1. AlBPSb (P3m1): r2SCAN meta-GGA Hill-averaged shear modulus G_H 64.15 GPa, Hill Young's modulus E_H 156.3 GPa, second-order elastic constant C11 190.6 GPa, second-order elastic constant C12 48.05 GPa, second-order elastic constant C13 30.70 GPa, second-order elastic constant C33 234.0 GPa
2. rhombohedral Cu2NiCo (R-3m): MACE-MPA-0 (machine-learned potential) Hill-averaged shear modulus G_H 74.48 GPa, Hill Young's modulus E_H 194.2 GPa, second-order elastic constant C11 304.8 GPa, second-order elastic constant C12 128.5 GPa, second-order elastic constant C13 80.53 GPa, second-order elastic constant C33 299.1 GPa
3. rhombohedral Al2InSc4N7 (R-3m): MACE-MPA-0 (machine-learned potential) Hill-averaged shear modulus G_H 118.1 GPa, Hill Young's modulus E_H 296.1 GPa, second-order elastic constant C11 392.7 GPa, second-order elastic constant C12 142.8 GPa, second-order elastic constant C13 87.90 GPa, second-order elastic constant C33 385.1 GPa
4. hexagonal Sc4P3Te (P6_3/mmc): PET-OMat-S (machine-learned potential) Hill-averaged shear modulus G_H 55.60 GPa, Hill Young's modulus E_H 137.2 GPa, second-order elastic constant C11 153.0 GPa, second-order elastic constant C12 47.24 GPa, second-order elastic constant C13 57.88 GPa, second-order elastic constant C33 140.3 GPa